Simulation summary

According to r2SCAN+rVV10, the reaction H2(g) + Cl* → H* + HCl(g) (exchange with a surface group; the two bonds swap partners) at a surface Sn atom next to Ge on Ge(001)-(2×1)-Cl surface (surface cell area 2.56 nm²) has a transition-state interatomic distance of the H–Sn bond made in the reaction of 1.93 Å, a transition-state interatomic distance of the H–Cl bond made in the reaction of 1.58 Å, a transition-state interatomic distance of the H–H bond broken in the reaction of 1.01 Å, a R(Sn-Cl) in the transition-state geometry, bond broken of 2.75 Å and a lower bound on ν_imag at the transition state of 1055 cm-1.